{"compound": "Ge9 Li10 Mn8 Ni9", "space_group": "I-4m2", "method": "DFT (r2SCAN)", "theoretical band gap [eV]": 0.00}
{"compound": "I2 Nb1 S2", "space_group": "C2/m", "method": "HSE06+D3", "magnetic moment per atom [μ_B/atom]": 0.00}
{"compound": "Fe1 O4 Sb1", "space_group": "P2/c", "method": "DFT (r2SCAN)", "volume [A^3/atom]": 10.9}
{"compound": "Cl4 Cu3", "space_group": "P2_1/c", "method": "DFT (r2SCAN)", "largest atomic magnetic moment [μ_B]": 0.38, "saturation magnetisation μ_0M_s [T]": 0.08, "absolute DOS spin polarization at E_F [%]": 100, "energy advantage of parallel spin alignment over the best alternative arrangement [meV per magnetic atom]": 10.8}